Calculated properties

formula & system & functional & remark & harmonic wavenumber [cm-1] \\
\hline
amorphous SiO2 with 4.1 OH per nm² & band of the bend of OH bonded to Si (mixed with the bend of OH bonded to Ru and Si; the lower in wavenumber of 2 such; one mode per cell) at the reacting site before the step O-H* + O-Ru(EtCp)* → (O)2Ru* + EtCpH (earlier: Ru(EtCp)(dmpd) binds at O-H and loses dmpd as Hdmpd; dmpd = 2,4-dimethylpentadienyl), 1.5 nm² cell & rev-vdW-DF2 & such values missed their lab check in r2SCAN+rVV10; one small patch, and a learned potential made the glass & 951 \\